Ni3Cu (space group Pmmn) by HISS -> electronic DOS in a window of about ±0.2 eV centered on the Fermi energy 0.220 states/eV per atom, near-E_F spin polarization 10.66 %, highest spin magnetic moment among all atomic sites 0.989 μ_B
orthorhombic copper germanium telluride (space group Imm2) by DFT (PBEsol) -> electronic DOS in a window of about ±0.2 eV centered on the Fermi energy 0.178 states/eV per atom
trigonal Nb₄S₅Se₃ (space group P3m1) by DFT-LDA (remark: doubtful: it includes the strain energy of another functional's geometry) -> relative energy vs. the Cm ordering with 58% heteroatomic pairs 1.130 meV/atom
Ti4CN3 (space group Cmmm) by DFT (PBEsol) -> electronic DOS in a window of about ±0.2 eV centered on the Fermi energy 0.360 states/eV per atom
rhombohedral Ir₄Sc₃V (space group R-3m) by DFT (PBEsol) -> net magnetic moment μ 0.20 Bohr magnetons per atom
tetragonal P₂Rh₂Y (space group P4/nmm), ε_[001] = -1%, uniaxial by DFT (PBEsol) -> average volume per atom 15.6 Å3/atom
hexagonal CaGe₂Rh₃ (space group P6/mmm), ε_[0001] = -3%, uniaxial by HSE06 hybrid DFT -> uniaxial tensile stress (negative in compression) -5.841 GPa
trigonal Al₂Ni₃PdTa₂ (space group P3m1) by HSE06 hybrid DFT -> theoretical band-gap energy 0.00 eV
monoclinic Au₄Ti (space group C2/m) by LAK (remark: doubtful: it includes the strain energy of another functional's geometry) -> ΔH_f -0.13 eV/atom
tetragonal Cu₄PdPtZn₆ (space group I4/mmm) by r2SCAN meta-GGA -> ΔH_f -0.26 eV/atom
InB3N4 (space group Imm2) by r2SCAN+rVV10 -> theoretical minimum direct band gap 0.731 eV
cubic NbO₃Pb (space group Pm-3m), keeping the PbTiO₃ lattice by r2SCAN+rVV10 -> spectral reflectance at 589 nm 67.19 %, refractive index n (λ = 589 nm) 0.350, imaginary part of the refractive index at 589 nm 1.563, refractive index n (λ = 193 nm) 2.509, imaginary part of the refractive index at 193 nm 1.739
orthorhombic Hg₂Mg₂Se₅Zn (space group Imm2) by PET-MAD-S 1.6 (machine-learned potential) -> shear modulus (VRH average) 18.30 GPa, polycrystalline Young's modulus (Hill) 48.85 GPa, Poisson's ratio (Voigt–Reuss–Hill average) 0.335, polycrystalline longitudinal sound velocity 3.619 km/s, shear sound speed (polycrystalline) 1.804 km/s, Debye temperature (elastic) 201.2 K
trigonal Co₃Ni₂Pt (space group P3m1) by MACE-MPA-0 (machine-learned potential) (remark: without LO-TO splitting) -> highest optical phonon frequency at Γ 253 cm^-1
cubic Fe₄GaSc (space group F-43m), tetrahedral spin order by WC -> net magnetic moment μ 0.00 Bohr magnetons per atom
TiTa2VC3 (space group R3m) by PET-OMat-S (machine-learned potential) -> average volume per atom 11.7 Å3/atom
RuCo2Ni (space group Cm) by PBEsol+DMFT -> largest long-lived d-shell local moment in the paramagnetic state 0.603 μ_B, largest instantaneous d-electron local moment 1.587 μ_B, quasiparticle mass enhancement 1.839
orthorhombic As₃CsMg₂Sn₂ (space group Pmmm) by PET-MAD-S 1.6 (machine-learned potential) -> ΔH_f -0.34 eV/atom
TiTaFeNi (space group F-43m) by r2SCAN+rVV10 (remark: doubtful) -> average volume per atom 13.8 Å3/atom
rhombohedral AsLiRb₅Sb (space group R3m) by HSE06 hybrid DFT -> ρ 3.298 g/cm³, mean nearest-neighbour (NN) spacing 3.247 Å, a 6.133 Å, lattice parameter c 29.26 Å, mean radius of the first coordination shell around the rubidium site 3.943 Å
TaRuN (space group P4/nmm) by HSE06 hybrid DFT -> electronic DOS in a window of about ±0.2 eV centered on the Fermi energy 0.256 states/eV per atom
monoclinic Ba₄Ge₄MgSr₃ (space group Pm), ε_biax = +2.25% in the (001) plane, all other strains zero by HSE06 hybrid DFT -> theoretical band-gap energy 0.50 eV
orthorhombic PZO (space group Pbam), +3% isotropic strain within the (001) plane by evGW0@r2SCAN -> theoretical band-gap energy 3.87 eV
hexagonal GeNaSb (space group P6₃mc) by DFT (PBEsol) -> ΔH_f -0.18 eV/atom